Q: What does r2SCAN+rVV10 give for GeBPO<sub>5</sub> (C2/c)?
A: The theoretical direct gap E<sub>g</sub>^dir is 3.77 eV.

Task: estimate the r2SCAN+rVV10 result for Ba<sub>2</sub>Mg<sub>3</sub>O<sub>5</sub> (Pmmn).
Answer: theoretical direct gap E<sub>g</sub>^dir 3.33 eV